Computed values

amorphous InGaZnO4 (cooled at 3 K/ps), O atom (bonded to 1 In, 1 Ga and 1 Zn; 3.04 Å from the defect) at interstitial H (charge -1; as H on metal; nearest metals In at 1.8 Å, Zn at 1.9 Å, Zn at 2.1 Å, Zn at 2.3 Å and In at 3.2 Å) by LAK on r²SCAN geometries (remark: such values missed their lab check; a learned potential made the glass; usually not the lowest form at this charge; includes a lasting rearrangement of the glass) -> quadrupole coupling C_Q of ¹⁷O 4.48 MHz
amorphous In-Ga-Zn oxide (In:Ga:Zn = 2:3:1), O atom (bonded to 2 In and 1 Ga; 3.68 Å from the defect) at an O vacancy (charge +2; the missing O was bonded to 1 In and 2 Ga; nearest metals In at 2.1 Å, Ga at 2.3 Å, Ga at 2.5 Å, Ga at 2.6 Å and Ga at 3.5 Å) by HSE06 on r²SCAN geometries (remark: such values missed their lab check; a learned potential made the glass) -> quadrupole coupling C_Q of ¹⁷O 5.28 MHz
a-InGaZnO (In:Ga:Zn = 1:2:1), O atom (bonded to 1 In and 2 Ga; 2.89 Å from the defect) at an O vacancy (charge +2; the missing O was bonded to 2 Ga and 1 Zn; nearest metals Zn at 2.2 Å, Ga at 2.3 Å, Ga at 2.3 Å, Ga at 3.0 Å and Ga at 3.2 Å) by HSE06 on r²SCAN geometries (remark: such values missed their lab check; a learned potential made the glass) -> quadrupole coupling C_Q of ¹⁷O 6.73 MHz
amorphous indium zinc oxide with an atomic In:Zn ratio of 1:5, O atom (bonded to 1 In and 3 Zn; 3.16 Å from the defect) at interstitial H (charge -1; as H on metal; nearest metals Zn at 1.7 Å, Zn at 1.9 Å, In at 2.5 Å, Zn at 2.6 Å and Zn at 2.7 Å) by r²SCAN (remark: such values missed their lab check; a learned potential made the glass; usually not the lowest form at this charge) -> quadrupole coupling C_Q of ¹⁷O 1.97 MHz, field-gradient asymmetry η 0.81
amorphous In-Ga-Zn oxide (In:Ga:Zn = 4:2:3), O atom (bonded to 1 In and 2 Zn; 3.69 Å from the defect) at interstitial H (charge -1; as a hydroxyl; nearest metals Zn at 2.6 Å, In at 2.6 Å, In at 2.7 Å, Ga at 2.8 Å and Ga at 3.1 Å) by r²SCAN (remark: such values missed their lab check; a learned potential made the glass; it may ionize in a larger cell; metals trap two of the electrons, and in HSE06 such forms are almost never as stable as charge +1) -> quadrupole coupling C_Q of ¹⁷O 5.61 MHz, field-gradient asymmetry η 0.53
a-InGaZnO (In:Ga:Zn = 2:1:1), O atom (bonded to 3 In and 1 Zn; 3.12 Å from the defect) at an O vacancy holding one H (charge +1; as H on metal; the missing O was bonded to 3 In and 1 Zn; nearest metals Zn at 1.9 Å, In at 2.1 Å, In at 2.5 Å, In at 2.6 Å and Zn at 3.5 Å) by r²SCAN (remark: such values missed their lab check; a learned potential made the glass) -> quadrupole coupling C_Q of ¹⁷O 1.66 MHz, field-gradient asymmetry η 0.83